Simulation summary

SG4 predicts that a monoclinic TaZrC(110) slab (space group No. 12) (6.1 Å thick film) has an electron work function of 2.87 eV.